HgCdS2 in P3m1, #156 was studied in DFT-PBEsol (remark: doubtful: the gap is so narrow that the bands may be crossed or inverted), where its calculated lowest direct bandgap equals 0.130 eV.